We ran r2SCAN on Mo3Ta (space group Imma) and found that its g(E_F) is 0.40 per eV per atom.
When La4Bi3N2 (space group C2/m) is calculated with r²SCAN+rVV10, the bulk modulus B is 32 GPa.
When ZnMo2O4 (space group P-1) is calculated with r²SCAN+U, the bulk modulus B is 154 GPa.
We ran r²SCAN+U+rVV10 on F8Ge2V (space group P-1) and found that its E_f is -2.54 eV per atom.
We ran r²SCAN shifted to the HSE06 gap on Ba2NpO6Zr (space group C2/m) and found that its n_∞ is 2.00, its high-frequency dielectric constant is 4.02, its n at 589 nm is 2.04, its zero-frequency electronic birefringence Δn(0) is 0.016, its double refraction for 589 nm light is 0.017 and its Abbe value is 35.
When CeCuOTe (space group P2_1/m) is calculated with r2SCAN, the magnitude of e²qQ/h at the O site is 0.219 MHz, the highest-frequency O NQR line is 0.064 MHz, the electric field gradient (EFG) V_zz at tellurium nuclei is 7.53 ×10²¹ V/m² and the tellurium electric field gradient (EFG) asymmetry parameter is 0.30.
When CsO8PdS2 (space group C2/m) is calculated with r2SCAN, the magnetic moment per atom is 0.00 Bohr magnetons per atom.
We ran r2SCAN on AuSiSrZn2 (space group Imm2) and found that its lightness (L*) is 80, its a* is -1, its yellowness (b*) is 2 and its C*_ab is 3.